{"compound": "InGaZnO4 with an amorphous structure", "system": "O atom (bonded to 1 In and 2 Ga; 3.02 Å from the defect) at an O vacancy (charge +2; the missing O was bonded to 2 In and 1 Ga; nearest metals In at 2.3 Å, In at 2.5 Å, Ga at 3.0 Å, In at 3.2 Å and Ga at 3.4 Å)", "method": "LAK on r2SCAN geometries", "remark": "such values missed their lab check; a learned potential made the glass", "quadrupole coupling C_Q of ¹⁷O [MHz]": 5.07}
{"compound": "a-InGaZnO (In:Ga:Zn = 4:2:3)", "system": "O atom (bonded to 2 In and 1 Ga; 2.32 Å from the defect) at interstitial H (charge -1; as H on metal; nearest metals In at 1.8 Å, In at 2.0 Å, Ga at 2.1 Å, In at 2.6 Å and In at 3.5 Å)", "method": "HSE06 on r2SCAN geometries", "remark": "such values missed their lab check; a learned potential made the glass; usually not the lowest form at this charge", "quadrupole coupling C_Q of ¹⁷O [MHz]": 4.35}